Simulation summary

r2SCAN+rVV10 with HSE06 band edges gives a film of tetragonal BaTiO₃(100) on PbBi₂S₄(001) a valence offset (film less substrate) of -1.38 eV and a conduction offset (film less substrate) of 0.622 eV. r2SCAN+rVV10 with HSE06 band edges predicts that a film of BiFeO₃(112̄0) on SrTa₂O₆(100) has a valence offset (film less substrate) of 1.04 eV and a conduction offset (film less substrate) of -0.383 eV. r2SCAN+rVV10 with HSE06 band edges gives a film of CaBr₂(010) on BaSnO₃(100), coincidence cell 2 a valence offset (film less substrate) of 1.71 eV and a conduction offset (film less substrate) of 5.01 eV. r2SCAN+rVV10 with HSE06 band edges predicts that a film of rhombohedral LaAlO₃(112̄0) on trigonal SiO₂(101̄0), coincidence cell 2 has a valence offset (film less substrate) of 1.75 eV and a conduction offset (film less substrate) of -0.867 eV. When the interface of SiO2 with LaAlO3 is measured, the valence band offset is 2.5 eV (LaAlO3's edge is the higher). r2SCAN+rVV10 with HSE06 band edges gives a film of KI(100) on Y₂MoO₆(100) a valence offset (film less substrate) of 0.273 eV and a conduction offset (film less substrate) of 1.65 eV. r2SCAN+rVV10 with HSE06 band edges gives a film of AlGa₃N₄(010) [wurtzite (11-20)] on MgGeP₂(100) a valence offset (film less substrate) of -1.39 eV and a conduction offset (film less substrate) of 0.257 eV. r2SCAN+rVV10 with HSE06 band edges predicts that a film of MgAl₂C₂(0001) on RbLaSe₂(0001) has a valence offset (film less substrate) of -1.38 eV and a conduction offset (film less substrate) of -1.72 eV. r2SCAN+rVV10 with HSE06 band edges gives a film of RbCaF₃(100) on Ge(100) a valence offset (film less substrate) of -5.65 eV and a conduction offset (film less substrate) of 2.39 eV. r2SCAN+rVV10 with HSE06 band edges gives F-43m AlAs(110) on Fd-3m Si(110) a valence offset (film less substrate) of -0.554 eV and a conduction offset (film less substrate) of 0.310 eV. r2SCAN+rVV10 with HSE06 band edges predicts that Fm-3m PbS(100) on Fm-3m CaSe(100), fit 2 has a valence offset (film less substrate) of 0.780 eV and a conduction offset (film less substrate) of -1.62 eV. r2SCAN+rVV10 with HSE06 band edges gives P4/nmm SrHCl(001) on P63/mmc Na3P(0001) a valence offset (film less substrate) of -3.36 eV and a conduction offset (film less substrate) of 0.520 eV. r2SCAN+rVV10 with HSE06 band edges gives a film of Zn₃P₂(100) on CuInS₂(110) a valence offset (film less substrate) of 0.598 eV and a conduction offset (film less substrate) of 0.581 eV. r2SCAN+rVV10 with HSE06 band edges predicts that a film of AlP(110) on LaYO₃(110) has a valence offset (film less substrate) of 2.05 eV and a conduction offset (film less substrate) of -2.04 eV. r2SCAN+rVV10 with HSE06 band edges predicts that F-43m Li2AgSb(100) on F-43m InSb(100), fit 2 has a valence offset (film less substrate) of 0.700 eV and a conduction offset (film less substrate) of 1.28 eV. r2SCAN+rVV10 with HSE06 band edges predicts that a film of NaBr(100) on BaHfN₂(001) has a valence offset (film less substrate) of -2.41 eV and a conduction offset (film less substrate) of 0.785 eV. r2SCAN+rVV10 with HSE06 band edges gives a film of AlGaN₂(110) [wurtzite (10-10)] on CaMg₂N₂(0001), coincidence cell 2 a valence offset (film less substrate) of -1.27 eV and a conduction offset (film less substrate) of -0.190 eV.